Computed values

When Sr5Mn5O14 in P-3m1, No. 164 is calculated with PBE+U, the highest spin magnetic moment among all atomic sites is 3.500 Bohr magnetons.
When a 2D sheet of molybdenum ditelluride (MoTe2) (both in-plane lattice constants changed by +0.5%) is calculated with DFT (r2SCAN) (remark: without LO-TO splitting), the maximum zone-center phonon frequency (no LO-TO splitting) is 292 cm-1.
We ran DFT (PBE) on monoclinic hafnium oxide (+1.5% uniaxial deformation along [010]) and found that its effective mass of electrons is 1.27 m_e.
We ran DFT (PBEsol) on a 2D sheet of MoSeTe (remark: doubtful) and found that its conduction band minimum below the vacuum level is 4.14 eV.
We ran SevenNet-0 (machine-learned potential) on CrPt2CoO4 in C2/m, No. 12 (remark: doubtful: it relaxed to a cell whose proportions differ from the given one's by over 8%) and found that its softest optical mode frequency at q = 0 (negative if unstable) is 83.68 cm-1.
When AuGaSe2 in P3m1, No. 156 is calculated with DFT (PBEsol), the DOS within ~0.2 eV of EF is 0.297 states/eV per atom and the average Fermi velocity is 2.989 10⁵ m/s.
We ran DFT (PBE) on MnRuCo2Pb2 in P-3m1 (+1.5% uniaxial strain along [1-100], other dimensions held) and found that its calculated electronic band gap is 0.00 eV.
When ReP2 in P63/mmc, No. 194 is calculated with DFT (PBEsol), the DOS within ~0.2 eV of EF is 0.450 states/eV per atom, the isotropically averaged Drude plasma energy is 5.711 eV, the intraband plasma energy for polarisation parallel to the basal plane is 5.370 eV, the unscreened plasma frequency along c is 6.338 eV, the ρ × λ (directional average) is 10.86 10⁻¹⁶ Ω m² and the basal-plane ρλ is 12.48 10⁻¹⁶ Ω m².
We ran PBE+D3(BJ) on a 2D sheet of Bi2Te2S (remark: doubtful) and found that its IP is 5.29 eV.
We ran GFN1-xTB (tight binding) on ordered Sn0.375Si0.125Ge0.5 in P3m1, No. 156 (under biaxial strain of +0.5% in the (0001) plane) and found that its volume is 27.2 Å^3/atom.
We ran DFT (PBEsol) on Mg3Cd3S4Se2 in Cm, No. 8 and found that its volume is 19.6 Å^3/atom.
When LiLaIn6 in P4/mmm, No. 123 (+2% uniaxial deformation along [110]) is calculated with MACE-MPA-0 (machine-learned potential), the volume is 25.8 Å^3/atom.
When TiIrSi2 in Pmc21 is calculated with DFT (PBEsol) (remark: doubtful: the average over energy may be far from the value at the Fermi level itself, and can even change the other way), the DOS within ~0.2 eV of EF is 0.609 states/eV per atom.
When Ru4CSi3 in R3, No. 146 is calculated with MACE-MPA-0 (machine-learned potential) (remark: without LO-TO splitting), the maximum zone-center phonon frequency (no LO-TO splitting) is 523 cm-1.
When scandium nitride (ScN) in P63mc, No. 186 (at the lattice parameters of InN) is calculated with PET-OMAD-S (machine-learned potential), the softest optical mode frequency at q = 0 (negative if unstable) is 180.2 cm-1.
We ran DFT (PBEsol) on wurtzite aluminum antimonide in P63mc, No. 186 (ε_biax = +2.4% in the (0001) plane, all other strains zero) (remark: doubtful) and found that its total (electronic + ionic) dielectric constant is 13.7. Experimentally, unstrained AlSb (zincblende, F-43m) has a static permittivity of 11.